Simulation summary

formula	space group	case	method	result
Cu₂ZnGeTe₄	I4̄, tetragonal	under biaxial strain of -1.5% in the (001) plane, other dimensions fixed	PBEsol	wavenumber of the lowest-lying optical phonon at the Brillouin zone centre (negative if imaginary) 49.70 cm^-1
SrLuAuS3	Cmcm	-	r²SCAN	V/N 22.3 Å^3/atom
TaFePtPd	I4̄m2, tetragonal	ε_biax = +2% in the (001) plane	r²SCAN	wavenumber of the lowest-lying optical phonon at the Brillouin zone centre (negative if imaginary) 109.6 cm^-1
ordered MgTe₀.₇₅Se₀.₂₅	P6₃mc, hexagonal	-	r²SCAN	volumetric mass density 3.661 g/cm³; mean nearest-neighbour distance 2.663 Å; lattice parameter along the a axis 8.965 Å; c-axis lattice parameter 7.286 Å; average distance between Te and its 4 nearest neighbours 2.792 Å; average distance between Se and its 4 nearest neighbours 2.597 Å